Computed values

compound  space group  system  theory  remark  result
gas-phase dissociative ionization e⁻ + CoCl2(NMe3) → CoCl2⁺ + NMe3 + 2 e⁻  -  -  PBE0-D3(BJ)//ωB97X-D3(BJ)  not checked against measurements  thermodynamic energy threshold E_thr at 0 K 11.69 eV
amorphous In-Zn oxide (In:Zn = 5:1)  -  In atom (bonded to 5 O at 2.08 to 2.28 Å) (the higher in coupling of 2 such), defect-free, quenched sample 1  LAK on r2SCAN geometries  such values missed their lab check, which had only other elements; a learned potential made the glass  ¹¹⁵In quadrupolar coupling constant C_Q 220 MHz
CaZrO3 (perovskite)  -  (111) film at -2% biaxial strain, space group P21/c  r2SCAN+rVV10  not checked against measurements  ECoN(Zr) 6; maximum displacement of zirconium atoms from their ideal sites 0.00 angstrom; maximum displacement of oxygen atoms from their ideal sites 0.67 angstrom
HF/HCl-induced Si–O scission in Si(OSiH3)3-OH (a cluster mimicking SiO2) in aqueous medium  -  3 further explicit waters, etchant at 1 mol/L, its parts already together, an alternative to the lowest path found, associative path  LC-ωPBE-D3(BJ)/SMD//B3LYP-D4  this method missed its lab check  Gibbs energy of activation at 25 °C taken as the largest increase from the reactants or any preceding minimum 71.0 kJ/mol
HfO2:In (6.25 cat%) in the monoclinic P21/c phase with compensating V_O on 1.56% of sites  -  clamped to the polar phase's (111) plane at -2% biaxial strain, in its own lowest orientation, one quasi-random Hf30In2O63 cell  r2SCAN+rVV10  the monoclinic phase is strongly distorted  ECN of In 5.5; average bond distance of In to its bonded neighbors 2.131 angstrom; ECN of Hf 6.3; average bond distance of Hf to its bonded neighbors 2.108 angstrom; ECN of O 3.3; average bond distance of O to its bonded neighbors 2.112 angstrom
NiAl  #221  Al lattice sites left vacant at random, 6.1 per 100 lattice sites, or 12% of the Al sites  r2SCAN on PBEsol geometries  -  estimated relative weight of Ni states in the Fermi-level PDOS 93 %; estimated relative weight of Al states in the Fermi-level PDOS 7 %
diamond (C)  -  F_i defect, in the growth that favours it most, with chemical potentials relative to the elements of -2.54 eV for F  r2SCAN with HSE06 band edges  a lower state may be missing; not converged with the cell's size; not checked against measurements  formation energy E_f of the defect with charge -1 for a Fermi level at the top of the valence band 18.99 eV
the reaction TiBr4* → TiBr3* + Br* on Si-terminated C54-TiSi2(111)  -  -  rev-vdW-DF2  -  transition-state Ti–Br bond length for the bond being broken 3.61 angstrom; rigid-slab imaginary frequency at the first-order saddle point, given as a positive number 22 cm^-1; q_ads(TS), net Bader charge -0.65 e; ZPE(TS) − ZPE(reactant state) -0.01 eV